First-principles data

We ran r2SCAN+U+rVV10 shifted to the HSE06 gap on Fe(CF₃SO₃)₂·6H₂O [P1̄] and found that its refractive index at 589 nm (nearly perpendicular to the ab plane) is 1.47, its refractive index at 589 nm (at 4° from b) is 1.52 and its refractive index at 589 nm (along a) is 1.53. When Ru₂Si [Pnma] is calculated with r²SCAN, the resistivity times mean free path along worst axis is 16.0 ×10⁻¹⁶ Ω m². When Cu₃NiF₆ [C2/m] is calculated with r2SCAN+U, the electrons per atom (filled shells, Cu 3d) is 9.5, the band centre from the valence band top (filled shells, Cu 3d) is -2.78 eV, the electrons per atom (filled shells, Ni 3d) is 8.1, the band centre from the valence band top (filled shells, Ni 3d) is -3.69 eV, the electrons per atom (filled shells, F 2p) is 5.7 and the band centre from the valence band top (filled shells, F 2p) is -5.14 eV. When La₂IrSn [Cmcm] is calculated with r²SCAN, the field gradient Vzz (La) is -7.41 ×10²¹ V/m², the field gradient's asymmetry (La) is 0.59, the quadrupole coupling size (La) is 36.9 MHz, the highest NQR line (La) is 7.62 MHz, the field gradient Vzz (Sn) is -15.8 ×10²¹ V/m² and the field gradient's asymmetry (Sn) is 0.84. We ran r²SCAN on Hf₅CoSn₃ [P6₃/mcm] and found that its mean Bader charge (Hf) is 1.18 e, its mean Bader charge (Co) is -1.47 e and its mean Bader charge (Sn) is -1.48 e. When CsCuVCl₆ [C2] is calculated with r2SCAN+U+rVV10, the volume is 29 Å³/atom. When C₈H₁₂CoN₂O₄S [Pmc2₁] is calculated with r2SCAN+rVV10 shifted to the HSE06 gap, the refractive index at 589 nm (along a) is 1.69, the refractive index at 589 nm (along b) is 1.62 and the refractive index at 589 nm (along c) is 1.62. We ran r²SCAN on TbPdGe2 [Immm] and found that its elastic constant (C11) is 180 GPa, its elastic constant (C12) is 59.2 GPa, its elastic constant (C13) is 90.2 GPa, its elastic constant (C22) is 223 GPa, its elastic constant (C23) is 67.4 GPa and its elastic constant (C33) is 160 GPa.